| Compound | Symmetry | System | Method | Remark | Result |
|---|---|---|---|---|---|
| hydroxylated m-HfO2(-111) with terminal and bridging OH coverages of 2.3 and 2.3 nm⁻² | - | surface Hf atom (bonded to 6 O, and to Cl of the adsorbate; 1.6 Å below the adsorbate-free surface's top heavy atom; one of 2 alike) beside intact adsorbed NbCl5, adsorption density 0.76 nm⁻² | r2SCAN+rVV10 | a bond of the surface opens | Hf-O bond length (min) 2.05 Å; maximum bond distance r_max(Hf–O) 2.29 Å; hafnium–chlorine bond distance to the adsorbate 2.61 Å |
| β-Si3N4(0001) with 6.0 NH2 and 6.0 NH per nm² | - | band of the N-C stretch of CH2 bonded to C and N (mixed with the N-C stretch of CH3 bonded to N; the higher in wavenumber of 2 such; 3 modes per cell) at the reacting site after the step N-H* + Hf(NEtMe)4 → N-Hf(NEtMe)3* + HNEtMe, 1.5 nm² cell | rev-vdW-DF2 | not checked against measurements; the product may have lower forms | out-of-plane IR intensity per cell 10 km/mol |
| diamond-cubic Ge | Fd-3m | In on Ge's site next to In on Ge's site, at the measured lattice, charge 0, atom: Ge with 3 Ge at 2.43 to 2.46 Å and 1 In at 2.54 Å, 2.5 Å from the defect | PBEsol ΔSCF on r2SCAN geometries | such values missed their lab check; one k-point can split like atoms by about 0.3 eV | ΔBE(Ge 2p) vs. defect-free bulk -0.33 eV |
| Si(110) slab with H atoms on the remaining surface sites | - | band of the Si-H stretch of SiH bonded to three Si (2 modes per cell) beside the reacting site before the step SiH3CH3(g) → SiH3* + CH3* (at two bonded surface atoms (bare Si and bare Si)), 1.3 nm² surface cell | r2SCAN+rVV10 | not checked against measurements | out-of-plane IR intensity per cell 16 km/mol |